Calculated properties

A H_i center in β-Si3N4 (charge 0, spin 1/2, about C3h symmetry) was studied in hybrid DFT (HSE06) (remark: this charge is never the stable one), where its net unpaired spin on all hydrogen atoms combined equals 0.81 electrons, its net unpaired spin on all nitrogen atoms combined equals 0.19 electrons and its net unpaired spin on all silicon atoms combined equals 0.00 electrons.